Calculated properties

Co3Ni3TiW (space group Pmm2) by PET-OMat-S (machine-learned potential) → mean atomic volume 11.7 Å³/atom
Cd5Se2Te3 (space group I-4m2) by DFT-PBEsol → mean atomic volume 31.7 Å³/atom